Simulation summary

Crystal, Symmetry, System, measured, Method, Remark, Result
TiMoN2, P-6m2, "(11-20) facet, t_film = 5.7 Å", -, LDA, -, workfunction 4.30 eV
TaSSe, R3m, "sheet, 4 layers", "bulk TaSSe (1T, P-3m1): band gap 0 eV (a metal, no gap)", LDA, -, calculated VBM–CBM gap 0.00 eV
W2MoSi6, C2/m, "(100) facet, t_film = 11.8 Å", -, PBE, -, workfunction 4.75 eV
HgCd2S2Se, P3m1, -, -, PBE, -, lattice parameter a 4.272 Å; lattice constant c 10.48 Å; mass per unit volume 5.698 g/cm^3; mean distance to the closest neighbouring atom 2.600 Å; shortest interatomic distance d_min 2.579 Å
ordered Ge0.25Si0.75, P2/m, "(001) facet, 20.3 Å layer with hydrogen surface passivation", -, HSE06@PBE, -, "calculated direct gap Eg,dir 1.206 eV"
6R-TaS2, R3m, "sheet, 2 layers", -, PBE, -, average DOS within approximately ±0.2 eV of the Fermi level 0.598 states/eV per atom
ordered Ge0.375Si0.625, R3m, "C atom occupying a Ge lattice site (C(Ge)) (site 5 of 6), substitution level 1/18", -, HSEsol, -, calculated max. energy gap near EF 0.946 eV; calculated HOMO-LUMO energy gap ΔEHL 0.946 eV
Rb4IrCuC4, P-3m1, -, -, MACE-MPA-0 (machine-learned potential), -, B0 36 GPa
Sn2GeSe6, C2/m, "neutral Se vacancy (V(Se)) (next to 1 Ge and 2 Sn), supercell size: 27 atoms, reference: pure elements", -, r2SCAN, doubtful: it includes the strain energy of another functional's geometry, E_form 1.15 eV
PtS2, P-3m1, "atomically thin sheet, 2 monolayers", -, PBE+D3(BJ), -, mean distance to the closest neighbouring atom 2.388 Å; geometric thickness (center to center of the outermost atoms) 7.258 Å; average layer-to-layer distance 4.797 Å
HfMgB4, Immm, -, -, PBE, -, V/N 9.8 Å^3/atom
ordered NbAs0.25P0.75, C2, "neutral P vacancy (V(P)) (site 1 of 2), simulation box of 32 atoms", -, PBE, -, "avg. 1NN radial relaxation around the defect (+ outward, − inward) 0.021 Å; maximum atomic displacement in the host lattice 0.054 Å"
Ag3Al, I4/mmm, "(100) facet, t_film = 4.0 Å", -, PBEsol, "doubtful: the k-mesh, or the interpolation on it, may be too coarse", average DOS within approximately ±0.2 eV of the Fermi level 0.384 states/eV per atom
α-LiBi, -, "Ag atom occupying a Bi lattice site (Ag(Bi)), substitution level 1/16", -, PET-OMat-S (machine-learned potential), -, substitution energy 0.13 eV
1T-PdTe2, -, "Br atom occupying a Te lattice site (Br(Te)), doped at 1 in 18, biaxially strained by +0.8% in the (0001) plane", -, PBE, -, average DOS within approximately ±0.4 eV of the Fermi level 0.454 states/eV per atom
TaPbSe2, P-6m2, "(11-20) facet, t_film = 5.1 Å", -, r²SCAN+rVV10, -, average DOS within approximately ±0.2 eV of the Fermi level 0.477 states/eV per atom
ordered Bi2S1.5Se1.5, -, atomically thin sheet, -, LDA, -, ionization potential 5.63 eV
Al5GaN6, P31m, -, -, r²SCAN+D4, -, electron effective mass 0.30 m_0
NbS2, -, atomically thin sheet, -, WC, doubtful, average DOS within approximately ±0.4 eV of the Fermi level 0.677 states/eV per atom
body-centered cubic Sr, -, "(001) facet, t_film = 21.0 Å", -, LDA, doubtful: it includes the strain energy of another functional's geometry, surface energy per unit area 0.43 J/m^2
NbRu2Al, P4/mmm, -, -, LDA, -, lattice parameter a 3.059 Å; lattice constant c 6.016 Å
AuCuSn2, P-3m1, "(11-20) facet, t_film = 6.3 Å", -, PBEsol, -, average DOS within approximately ±0.2 eV of the Fermi level 0.610 states/eV per atom
In2GaAlAs3P, Cm, "(010) facet, t_film = 4.1 Å", -, PBEsol, -, calculated VBM–CBM gap 1.65 eV
GaTe, -, atomically thin sheet, -, HSE06@PBE, -, calculated VBM–CBM gap 2.18 eV
wurtzite AlAs, P63mc, "neutral Al-on-As antisite, 72-atom cell", "undoped AlAs (zincblende, F-43m): band gap 2.15 eV (300 K, indirect)", PBEsol, -, calculated max. energy gap near EF 0.884 eV; calculated HOMO-LUMO energy gap ΔEHL 0.000 eV
SnPtS4, P2/m, "atomically thin sheet, 2 monolayers", -, PBE+D3(BJ), -, energy of cleavage 0.44 J/m^2
TiSn3O8, P3m1, -, -, PBEsol, -, average ε∞ 2.608
Hf2N2O, C2/c, -, -, r2SCAN, -, formation energy from the elements -2.52 eV/atom
ScGe2SbSe5, P3m1, "atomically thin sheet, layer number N = 1", -, rSCAN, doubtful, ionization potential 5.02 eV
hexagonal HgO, P3121, -, "HgO (montroydite, Pnma): band gap 1.9 eV", PBE+D3(BJ), -, calculated max. energy gap near EF 1.185 eV; calculated HOMO-LUMO energy gap ΔEHL 1.185 eV
VFe, Pm-3m, "(110) facet, t_film = 10.2 Å", -, PBE, doubtful, magnetic moment 0.19 μB per atom
2H-AlN, -, "(10-10) facet, t_film = 5.4 Å", "AlN (wurtzite, P63mc): electron affinity 1.9 eV (298 K)", PBEsol, -, electron affinity χ 3.21 eV